DFT results

Formula & Symmetry & Case & Method & Remark & Surface energy γ [J/m^2] \\
\hline
Sc$_4$C$_2$SSe & P$\bar{6}$m2, #187 & (11$\bar{2}$0) surface plane, 5.2 Å thick film & LDA & doubtful: it includes the strain energy of another functional's geometry & 1.98 \\